Simulation summary

At the r2SCAN+rVV10 level, a free-standing (101) slab of polar orthorhombic (Pca21) Hf0.5Zr0.5O2 with 8 cation layers (peroxide-forming O adatoms at a coverage of 3 per 37 Å² on each side, polar axis along [001], Hf and Zr on alternating planes) (remark: not checked against measurements; the k-mesh can miss a band edge) shows an Eea relative to the bulk conduction-band edge (positively polarised face) of 2.69 eV and an electron affinity from the bulk CBM at the negative polar surface of 4.60 eV.

According to HSE06 on r2SCAN+rVV10 geometries, a free-standing (001) slab of polar orthorhombic (Pca21) HfO2 with 2 cation layers (polar c axis, coverage of 2 H2O per 26 Å² on each face) (remark: not checked against measurements; it may have no barrier to the lower form; sensitive to the arrangement of H; only metastable; the k-mesh can miss a band edge) has an Eea relative to the bulk conduction-band edge (positively polarised face) of 0.01 eV and an electron affinity from the bulk CBM at the negative polar surface of 0.44 eV.